Calculated properties

HSE06 on r²SCAN geometries run on amorphous In-Ga-Zn oxide (In:Ga:Zn = 10:1:1), O atom (bonded to 4 In; 3.92 Å from the defect) at an O vacancy holding one H (charge -1; as H on metal; the missing O was bonded to 3 In; nearest metals In at 2.1 Å, In at 2.2 Å, In at 2.4 Å, Ga at 2.9 Å and In at 3.5 Å) (remark: such values missed their lab check; a learned potential made the glass; it may ionize in a larger cell; metals trap two of the electrons, and in HSE06 such forms are almost never as stable as charge +1; includes a lasting rearrangement of the glass) finished: ¹⁷O C_Q = 2.06 MHz
r²SCAN+rVV10 run on clean Ru(0001), isopropanol adsorbed, 1.01 nm² supercell finished: supercell dipole moment change due to adsorption, positive when the positive end points to the vacuum = 0.57 e Å, change in work function upon adsorption = -1.03 eV, ZPVE contribution to the adsorption energy = 0.00 eV, entropy change on adsorption (harmonic approximation, 250 °C, 1 bar) = -160 J/(mol K)
r²SCAN+rVV10 run on lone Pb atom on a substrate-free pristine 1T-PtSe2 single layer, adsorbed state, relaxed (remark: this method missed its lab check) finished: out-of-plane distance from the center plane of the sheet = 3.33 Å
r²SCAN-D4//ωB97X-D3(BJ) run on gaseous BCl(PH3), name: chloro(phosphine)boron (remark: a ground state's spin is unsure; the neutral has a lower form) finished: triplet energy relative to the singlet (without ZPE) = -0.23 eV
ωB97M-V//ωB97X-D3(BJ) (ωB97X-V for some structures) run on homogeneous gas-phase protolytic reaction between MoCl5 and HCOOH producing Mo(HCOO)Cl4 and HCl (remark: this method missed its lab check on transition metals' reaction enthalpies) finished: enthalpy of reaction at 298 K = -14.9 kJ/mol, ΔrG(100 °C, 1 bar) = -4.2 kJ/mol, ΔrG(200 °C, 1 bar) = -1.7 kJ/mol, ΔrG(300 °C, 1 bar) = 0.6 kJ/mol, ΔrG(400 °C, 1 bar) = 2.7 kJ/mol
HSE06 hybrid DFT run on interstitial H in a stack of orthorhombic Hf0.5Zr0.5O2 between TiN(111) electrodes, interface #1, 1.8 Å from the electrode's outermost atomic layer, 6.3×10¹³/cm² (remark: one site in one model; run without spin) finished: electrons donated by the defect to the electrode (Bader) = 0.16, QTAIM atomic charge of H = -0.67 e
ωB97M-V/SMD//B3LYP-D4 with no outer waters and a literature proton hydration energy run on aqueous-phase conversion of [TiCl3(OH)(H2O)2] to [TiCl4(H2O)2] with uptake of Cl⁻ and H⁺ and release of H2O (remark: not checked against measurements, and ωB97M-V/SMD's mean absolute error on binding constants is 8.1 log units) finished: log10(Keq) at T = 25 °C = -1.6, ΔrG° at 25 °C = 9.3 kJ/mol
DFT-LDA run on rutile TiO2 with 3 Ce for Ti in 8 formula units, one quasi-random cell, stress-free, space group C2, the ideal rutile cell's axes a ≤ b, single domain at 0 K and fixed strain (remark: the same calculation in r2SCAN+rVV10 missed its lab check; the cell is polar, so this may be a frozen ferroelectric's response; undoped rutile TiO2 comes out much too soft) finished: smallest principal static dielectric constant εs,min = 29.9, middle eigenvalue of ε_static = 48.1, static relative permittivity εr (maximum principal value) = 52.4
RPBE//rev-vdW-DF2 run on reaction Ti(N(CH3)2)(NH)* → Ti(N(CH3)2)N* + H* on N/Ti-terminated TiN(100) (remark: this method puts whole depositions too far uphill) finished: ΔE of reaction with adsorbates at infinite separation = 0.85 eV
r²SCAN+rVV10 run on amorphous SiO2 with 4.1 F per nm², etch step (*O)SiF3 + CH3F(g) → *OCH3 + SiF4(g) (CH3F breaking the last Si-O back bond; once the site has reacted with 1 HF), at the Si that starts bonded to F at 1.56, F at 1.57, F at 1.57 and O at 1.61 Å, whose 1.61 Å bond breaks, 1.45 nm² cell (remark: not checked against measurements; a better way to the gas may need less; one patch of a glass that a learned potential made; one site of one small amorphous model; the surface is metastable, as it has a lower form) finished: E_des of the gaseous product = 0.41 eV
ωB97M-V//r²SCAN+rVV10 run on hydroxylated m-ZrO2(-111), bridging OH coverage 4.5 nm⁻², reaction aniline → NHPh* + H* (by N-H scission), 1.33 nm² supercell (remark: r2SCAN+rVV10 missed its lab check on barriers; includes a rearrangement of the surface) finished: energy barrier with respect to the adsorbed state = 0.99 eV
a collision-limit estimate on ωB97M(2)//PBE0-D3(BJ) run on gas-phase reaction ZnCl2(PMe3) → ZnCl2 + PMe3 (remark: not checked against measurements) finished: log₁₀ of the upper-bound high-pressure-limit rate coefficient in s⁻¹ at 200 °C = 5.6, log₁₀ of the upper-bound high-pressure-limit rate coefficient in s⁻¹ at 300 °C = 7.5, log₁₀ of the upper-bound high-pressure-limit rate coefficient in s⁻¹ at 400 °C = 8.8
r2SCAN meta-GGA run on N-Ga2Al dangling bond near the polar Al0.25Ga0.75N/Si3N4 interfaces, 0.8 Å into the Al0.25Ga0.75N from interface 2, the N face, (000-1), of Al0.25Ga0.75N against Si3N4, total charge 0, reaction: N• + H2 → N-H + H (remark: one path at one site in one model; the released atom ends up bonded, not free; more than one step, with one saddle converged; not checked against measurements) finished: forward reaction barrier = 0.34 eV, energy of the transition state relative to the final state = 0.89 eV
r²SCAN+rVV10 run on rock salt Al0.75Sc0.25N with B on 4.17% of the cation sites, stress-free, one quasi-random Al34Sc12B2N48 cell (remark: the same calculation in HSE06 missed its lab check) finished: calculated electronic band gap (counting any defect levels) = 2.2 eV
DFT (PBEsol) run on B1 MgO, (001) film at 0% biaxial strain, space group Fm-3m (remark: not checked against measurements) finished: frequency of the lowest optical mode at Γ in the 16-atom cell without LO-TO splitting = 273 1/cm, max. optical phonon freq. at Γ (16-atom cell, no NAC) = 560 1/cm
r2SCAN meta-GGA run on InGaZnO4 (amorphous, quench rate = 3 K/ps), Ga atom (bonded to 4 O; 2.93 Å from the defect) at an O vacancy holding two H (charge 0; as two H on metals; the missing O was bonded to 3 Ga; nearest metals Ga at 1.6 Å, Ga at 2.1 Å, Ga at 2.8 Å, Ga at 2.9 Å and Zn at 3.3 Å) (remark: not checked against measurements; a learned potential made the glass; includes a lasting rearrangement of the glass; with the core hole its sign may differ) finished: initial-state contribution to the Ga 1s binding energy shift from the average over Ga atoms in the defect-free film = -0.14 eV, defect-induced initial-state shift in the Ga 1s binding energy of the same atom = -0.10 eV
transition-state theory on HSE06-D3(BJ)//r²SCAN+rVV10 run on amorphous Si3N4 with 4.3×10¹⁴ cm⁻² NH2 and 4.3×10¹⁴ cm⁻² NH, reaction [C2H3O2]* + Ru(EtCp)2 → EtCp* + [C2H3O2]Ru(EtCp) (Ru(EtCp)2 = bis(ethylcyclopentadienyl)ruthenium) at a full inhibitor layer of acetic acid (bound by AcOH + NH2* → C2H3O2* + NH3; 4.3 per nm²), 1.16 nm² periodic slab, gas held at 10 Pa (remark: not checked against measurements; from a constrained structure, not a true saddle; its edge-sharing tetrahedra may be unusually reactive; one patch of a glass that a learned potential made; the slab has a lower form; with estimated vibrations) finished: log10 of the first-order rate constant for reaction of the adsorbed species, in s⁻¹, at 250 °C = -45.7
rev-vdW-DF2//r²SCAN+rVV10 run on bare W(110), reaction CF3C2H4SH → C3H4F3S* + H* (by C-H scission), 1.13 nm² cell (remark: not checked against measurements) finished: annealed-surface reaction energy, separated reactants to adsorbed products = -2.20 eV
optB88-vdW//rev-vdW-DF2 run on Mo(OH)Cl4/Mo(110) adsorption system (remark: the same calculation in rev-vdW-DF2 missed its lab check; some starts fell apart, so it may be short-lived) finished: reaction energy to form it from solid molybdenum and gaseous HCl, H2O and H2 = -6.86 eV
PBEsol on r²SCAN+rVV10 geometries run on perovskite cell of 8 BaTiO3 units with 1 of its titanium atoms replaced by germanium, fully relaxed, R3m, pseudocubic setting, a ≤ b ≤ c (remark: not checked against measurements) finished: average BEC of Ba along a = 2.79 e, bb component of the Born effective charge tensor averaged over Ba sites = 2.79 e, mean Born effective charge Z*cc of Ba = 2.79 e, average BEC of Ti along a = 6.31 e, bb component of the Born effective charge tensor averaged over Ti sites = 6.31 e, mean Born effective charge Z*cc of Ti = 6.31 e
optB88-vdW//r²SCAN+rVV10 run on AlN(0001), with NH2 on three in four of the top Al atoms and NH3 on the rest, reaction N-H* + HfI4 → N-HfI3* + HI, 1.00 nm² cell (remark: r2SCAN+rVV10 missed its lab check on barriers; the polar slab has an unscreened field) finished: energy barrier with respect to the adsorbed state = 0.49 eV, transition-state energy referenced to the reactants at infinite separation = -1.06 eV
ωB97X-D3(BJ) run on gaseous P(tBu)Cl2⁻, doublet, anion of: (tert-butyl)dichlorophosphine finished: integrated spin density on each Cl atom (Hirshfeld partitioning) = 0.12
r²SCAN+rVV10//rev-vdW-DF2 run on solid Ru(C5F5)(C5H5) (C5F5 has SMILES Fc1c(F)c(F)[c-](F)c1F), molecular crystal, space group P21/m, 2 formula units per primitive cell, hypothetical packing copied from the Fe analogue (remark: the same calculation in rev-vdW-DF2 missed its lab check on differences between like compounds; melting and decomposition are ignored) finished: log10 of the vapor pressure in Pa at 0 °C = -2.6, log10 of the vapor pressure in Pa at 25 °C = -1.2, log10 of the vapor pressure in Pa at 50 °C = 0.1, log10 of the vapor pressure in Pa at 100 °C = 2.0, T_sub at a vapor pressure of 1 Torr = 377 K
ωB97M-V/SMD//B3LYP-D4 run on the third transition state in the aqueous cleavage of the Si-O bond of Si(OH)F2-OH by H3PO4, 3 further explicit waters, etchant at 1 mol/L, associative path; at this point: Si-O breaks finished: Wiberg bond order between the central Si and the leaving O = 0.21, charge of the central Si in Knizia's intrinsic atomic orbital scheme = 2.03 e, IAO charge q(O) of the leaving atom = -0.74 e